Calculated properties

## clean, stepped (001) surface of silicon (2×1, SB steps, rebonded edge), reaction GeH4(g) → GeH3* + H* (dissociative adsorption) at two neighbouring rebonded atoms at a step's foot (bare Si and bare Si), surface cell area 4.73 nm²
RPBE//r2SCAN+rVV10 results
remark: r2SCAN+rVV10 missed its lab check on barriers; other bonds change too; the steps were kept buckled, though a level form with spins is lower in some methods
activation energy with respect to the adsorbed reactant: 0.08 eV

## α-cristobalite SiO₂(101) with single silanols (one OH per surface Si) at 4.9 per nm², reaction O-GaMe2* → O-Ga(CH2)* + CH4 (hydrogen transfer between ligands; following O-H* + GaMe3 → O-GaMe2* + CH4; the grafted Ga is bonded to one O and one OH of the surface), surface cell area 1.63 nm²
HSE06-D3(BJ)//r2SCAN+rVV10 results
remark: not checked against measurements; a lower path may exist
activation energy barrier (Ea): 3.77 eV